* amorphous indium gallium oxide with an atomic In:Ga ratio of 2:1, In atom (bonded to 5 O and 1 H; to 6 O without the defect; 2.21 Å from the defect) at an O vacancy holding two H (charge 0; as two H on metals; the missing O was bonded to 4 In; nearest metals In at 2.2 Å, In at 2.2 Å, In at 2.3 Å, In at 2.4 Å and Ga at 3.7 Å): DFT (r2SCAN) (remark: such values missed their lab check, which had only other elements; a learned potential made the glass) ¹¹⁵In quadrupole coupling C_Q (eQV_zz/h) -173 MHz, η (EFG) 0.80
* amorphous indium zinc oxide with an atomic In:Zn ratio of 2:1, In atom (bonded to 6 O; 3.99 Å from the defect) at an O vacancy (charge 0; the missing O was bonded to 3 In; nearest metals In at 1.9 Å, In at 2.0 Å, In at 2.5 Å, Zn at 3.0 Å and Zn at 3.1 Å): LAK on r²SCAN geometries (remark: such values missed their lab check, which had only other elements; a learned potential made the glass) ¹¹⁵In quadrupole coupling C_Q (eQV_zz/h) -221 MHz
* amorphous oxide with a metal composition of In:Ga:Zn = 3:2:1, In atom (bonded to 5 O; 3.63 Å from the defect) at interstitial H (charge +1; as a hydroxyl; nearest metals Ga at 2.5 Å, In at 2.6 Å, Ga at 2.6 Å, In at 2.7 Å and In at 2.8 Å): HSE06 on r²SCAN geometries (remark: such values missed their lab check, which had only other elements; a learned potential made the glass) ¹¹⁵In quadrupole coupling C_Q (eQV_zz/h) 315 MHz
* amorphous indium zinc oxide with an atomic In:Zn ratio of 5:1, In atom (bonded to 6 O; 2.78 Å from the defect) at interstitial H (charge +1; as a hydroxyl; nearest metals Zn at 2.4 Å, In at 2.6 Å, In at 2.7 Å, In at 2.8 Å and Zn at 2.8 Å): HSE06 on r²SCAN geometries (remark: such values missed their lab check, which had only other elements; a learned potential made the glass) ¹¹⁵In quadrupole coupling C_Q (eQV_zz/h) -266 MHz
* amorphous InGaZnO4 with a low mass density of 5.24 g cm⁻³, In atom (bonded to 5 O; 3.73 Å from the defect) at interstitial H (charge +1; as a hydroxyl; nearest metals Zn at 2.4 Å, Zn at 2.4 Å, Zn at 2.7 Å, In at 2.8 Å and Ga at 2.9 Å): HSE06 on r²SCAN geometries (remark: such values missed their lab check, which had only other elements; a learned potential made the glass; includes a lasting rearrangement of the glass; the sign means little, as η is near 1) ¹¹⁵In quadrupole coupling C_Q (eQV_zz/h) 239 MHz
* amorphous In2O3, In atom (bonded to 6 O at 2.09 to 2.23 Å), defect-free, quenched sample 5: r²SCAN with semicore states (remark: such values missed their lab check, which had only other elements; a learned potential made the glass) ¹¹⁵In quadrupole coupling C_Q (eQV_zz/h) -142 MHz
* amorphous indium gallium oxide with an atomic In:Ga ratio of 1:2, In atom (bonded to 6 O; 3.78 Å from the defect) at an O vacancy (charge 0; the missing O was bonded to 2 In and 2 Ga; nearest metals In at 1.8 Å, Ga at 2.1 Å, Ga at 2.1 Å, In at 2.6 Å and Ga at 3.3 Å): DFT (r2SCAN) (remark: such values missed their lab check, which had only other elements; a learned potential made the glass) ¹¹⁵In quadrupole coupling C_Q (eQV_zz/h) -260 MHz, η (EFG) 0.69
* amorphous oxide with a metal composition of In:Ga:Zn = 3:1:1, In atom (bonded to 5 O and 1 H; to 5 O without the defect; 2.25 Å from the defect) at an O vacancy with one H 2.9 Å away (charge -1; as H on metal; the missing O was bonded to 2 In, 1 Ga and 1 Zn; the metals nearest to the vacant site are Ga at 1.4 Å, In at 2.0 Å, In at 2.2 Å, Zn at 2.4 Å and Ga at 3.2 Å): DFT (r2SCAN) (remark: such values missed their lab check, which had only other elements; a learned potential made the glass; the structure isn't a minimum in HSE06; it may ionize in a larger cell; metals trap two of the electrons, and in HSE06 such forms are almost never as stable as charge +1; the sign means little, as η is near 1) ¹¹⁵In quadrupole coupling C_Q (eQV_zz/h) 245 MHz, η (EFG) 0.98
* amorphous oxide with a metal composition of In:Ga:Zn = 4:1:1, In atom (bonded to 5 O at 2.08 to 2.17 Å), undefected host, quenched structure no. 5: LAK on r²SCAN geometries (remark: such values missed their lab check, which had only other elements; a learned potential made the glass) ¹¹⁵In quadrupole coupling C_Q (eQV_zz/h) 364 MHz
* amorphous In-Ga oxide (In:Ga = 3:1), In atom (bonded to 5 O; 3.56 Å from the defect) at an O vacancy holding one H (charge +1; as H on metal; the missing O was bonded to 4 In; nearest metals In at 2.2 Å, In at 2.3 Å, In at 2.3 Å, In at 2.4 Å and In at 3.6 Å): LAK on r²SCAN geometries (remark: such values missed their lab check, which had only other elements; a learned potential made the glass) ¹¹⁵In quadrupole coupling C_Q (eQV_zz/h) -388 MHz
* amorphous In-Zn oxide (In:Zn = 1:2), In atom (bonded to 6 O; 2.80 Å from the defect) at interstitial H (charge +1; as a hydroxyl; nearest metals Zn at 2.4 Å, Zn at 2.4 Å, Zn at 2.5 Å, Zn at 2.6 Å and In at 2.8 Å): LAK on r²SCAN geometries (remark: such values missed their lab check, which had only other elements; a learned potential made the glass) ¹¹⁵In quadrupole coupling C_Q (eQV_zz/h) 124 MHz
* amorphous oxide with a metal composition of In:Ga:Zn = 10:1:1, In atom (neighbours O at 2.12, 2.17, 2.18, 2.21 and 2.39 Å; H at 1.82 Å; nearest metal Ga at 3.15 Å; 1.82 Å from the defect) at an O vacancy with one H 2.6 Å away (charge -1; as H on metal; the missing O was bonded to 3 In; the metals nearest to the vacant site are In at 1.9 Å, In at 2.2 Å, In at 2.3 Å, In at 2.9 Å and Zn at 3.2 Å): HSE06 on r²SCAN geometries (remark: such values missed their lab check, which had only other elements; a learned potential made the glass; it may ionize in a larger cell; metals trap two of the electrons, and in HSE06 such forms are almost never as stable as charge +1) ¹¹⁵In quadrupole coupling C_Q (eQV_zz/h) -180 MHz, η (EFG) 0.89